Q: What does r2SCAN+rVV10 give for alpha-molybdenum tetrachloride (C2/m) (in the NbCl4 lattice) (remark: doubtful: the cells may be in different spin or electronic states, so their differences needn't come from the stated change)?
A: The average nearest-neighbor distance ⟨d_NN⟩ is 2.354 angstrom and the mean distance between the molybdenum site and the 6 closest atoms is 2.394 angstrom.

Q: What does r²SCAN give for IGZO (InGaZnO4) (R3m) ((11-20)-plane biaxial strain: +1.5%)?
A: The perpendicular strain ε_⊥ along the (11-20) normal is -1.485 %.

Q: What does rev-vdW-DF2 give for C2H6Hg (P21/c)?
A: The theoretical minimum direct band gap is 4.085 eV.

Task: estimate the SevenNet-0 (machine-learned potential) result for Cr7Sn (I4/mmm) (remark: doubtful: it relaxed to a cell whose proportions differ from the given one's by over 8%).
Answer: K_0 183 GPa